Calculated properties

Zn3AsCl3 (Pm), Sn substituting for As, 1 in 4 | DFT-PBEsol (remark: doubtful) | M<sub>tot</sub> per cell 0.333 Bohr magnetons | maximum atom-resolved spin moment 0.046 Bohr magnetons
Ga<sub>4</sub>GeSiO<sub>10</sub> (P-1), neutral Ga vacancy defect (Vac<sub>Ga</sub>) (site 1 of 2), 32-atom host supercell | r²SCAN+D3(BJ) | M<sub>tot</sub> per cell 3 Bohr magnetons | maximum atom-resolved spin moment 0.650 Bohr magnetons
AlGaNiO<sub>4</sub> (Imma), Sn incorporated on the Ga sublattice (Sn<sub>Ga</sub>), sublattice concentration 1/4 | DFT-r2SCAN (remark: not the ground state; doubtful: the moment doesn't fit the electron count, so bands are partly filled on this k-mesh) | M<sub>tot</sub> per cell 7.458 Bohr magnetons | maximum atom-resolved spin moment 1.652 Bohr magnetons
Al<sub>7</sub>PAs<sub>6</sub> (R3m), neutral As vacancy defect (Vac<sub>As</sub>) (site 4 of 6), 42-atom host supercell | DFT-r2SCAN | M<sub>tot</sub> per cell 1 Bohr magnetons | maximum atom-resolved spin moment 0.086 Bohr magnetons
3R-InAgO<sub>2</sub>, Rh incorporated on the Ag sublattice (Rh<sub>Ag</sub>), sublattice concentration 1/7 | BLYP | M<sub>tot</sub> per cell 2.074 Bohr magnetons | maximum atom-resolved spin moment 1.521 Bohr magnetons
InBiCu<sub>2</sub>Se<sub>4</sub> (I-42m), Ti incorporated on the Bi sublattice (Ti<sub>Bi</sub>), sublattice concentration 1/4 | DD-r²SCANH | M<sub>tot</sub> per cell 1 Bohr magnetons | maximum atom-resolved spin moment 0.869 Bohr magnetons
Ni<sub>3</sub>CoHf<sub>2</sub>Si<sub>4</sub> (P-4m2), Bi incorporated on the Si sublattice (Bi<sub>Si</sub>) (next to 2 Co, 2 Ni and 1 Si), with 6.25% bismuth | DFT-r2SCAN (remark: doubtful) | M<sub>tot</sub> per cell 4.099 Bohr magnetons
CuNi<sub>6</sub>Ir (P4/mmm), Pt incorporated on the Ni sublattice (Pt<sub>Ni</sub>) (next to 4 Ir and 8 Ni), sublattice concentration 1/24 | DFT-PBEsol (remark: doubtful) | M<sub>tot</sub> per cell 12.38 Bohr magnetons